With hybrid DFT (HSE06), we obtain for ordered In₀.₂₅Al₀.₇₅P₀.₅Sb₀.₅ in P-4m2, no. 115 a polycrystalline transverse sound velocity of 3.037 km/s and a Debye temperature (elastic) of 339.6 K.

With DFT-LDA, we obtain for ordered InP₀.₈As₀.₂ in I-4m2, no. 119 a polycrystalline transverse sound velocity of 2.546 km/s and a Debye temperature (elastic) of 287.7 K.

With SevenNet-0+D3(BJ) (machine-learned potential), we obtain for ordered Cs₀.₂₅Rb₀.₇₅CaAs₀.₅Sb₀.₅ in I4mm, no. 107 a polycrystalline transverse sound velocity of 1.454 km/s and a Debye temperature (elastic) of 145.3 K.

With DFT (r2SCAN), we obtain for Si₂SO₃ in C2, no. 5 a polycrystalline transverse sound velocity of 3.738 km/s and a Debye temperature (elastic) of 478.1 K.